First-principles data

Calculations on L12 VIr3(100) deposited on orthorhombic BaTiO3(010) with r2SCAN+rVV10 yield a shortest film–substrate distance of 1.77 angstrom and an interface dipole potential of 1.55 eV.
Calculations on Mo(110) in contact with Sr-terminated SrZrO3(101) (orthorhombic perovskite structure) with r2SCAN+rVV10 yield an interface spacing of 2.42 angstrom.
Calculations on tetragonal HfO2(101) with a rhombohedral Bi2Se3(0001) overlayer with r2SCAN+rVV10 with HSE06 band edges yield a valence band discontinuity ΔE_v (positive if higher in the film) of 2.27 eV and a conduction band discontinuity ΔE_c (positive if higher in the film) of -3.81 eV.
Calculations on the 2D heterostructure ScOBr/CdI2 with r2SCAN+rVV10 with HSE06 band edges yield a conduction band discontinuity ΔE_c (positive if higher in the top layer) of 0.260 eV.
Calculations on Ag(111) on Ga2O3(0001) (corundum structure) with r2SCAN+rVV10 (remark: this method failed a lab check: a work of adhesion's change between two substrates) yield an interface separation energy of 1.02 J/m², a metal–substrate work of adhesion W_a (not exceeding 2σ_metal) of 1.02 J/m² and a contact angle of 100 deg.
With r2SCAN with hybrid band edges, we obtain for amorphous Si0.5Ti0.5O1.71N0.19 on 4H-SiC (remark: a learned potential made the glass) a valence band offset (VBO, barrier for holes from the semiconductor into the insulator) of 1.77 eV.
Calculations on amorphous HfO2 with an Al3Pb metal gate with DFT-r2SCAN (remark: a learned potential made the glass; this method failed a lab check: effective work function on HfO₂) yield an eWF of 3.44 eV.
Calculations on orthorhombic Zr3AlN(001) deposited on rhombohedral MgCN2(01-12) with r2SCAN+rVV10 yield a shortest film–substrate distance of 2.22 angstrom and an interface dipole potential of 0.906 eV.
With r2SCAN+rVV10, we obtain for Ir(111) on TiO2(100) (rutile structure) (remark: this method failed a lab check: a work of adhesion's change between two substrates) an interface separation energy of 0.950 J/m², a metal–substrate work of adhesion W_a (not exceeding 2σ_metal) of 0.954 J/m² and a contact angle of 132 deg.
With r2SCAN+rVV10, we obtain for P63/mmc BaAgP(10-12) on P63/mmc MoSe2(0001), fit 2 a work of separation per unit area of 0.595 J/m², a shortest film–substrate distance of 2.93 angstrom and an interface dipole potential of -1.26 eV.
With r2SCAN+rVV10 with HSE06 band edges, we obtain for rhombohedral KLaO2(10-14) with a tetragonal InGaSb2(100) [zincblende (110)] overlayer a valence band discontinuity ΔE_v (positive if higher in the film) of 2.03 eV and a conduction band discontinuity ΔE_c (positive if higher in the film) of -2.99 eV.
With r2SCAN+rVV10, we obtain for cubic Sc3InN(110) deposited on cubic LaAlO3(110), lattice match 2 a shortest film–substrate distance of 2.07 angstrom and an interface dipole potential of 0.121 eV.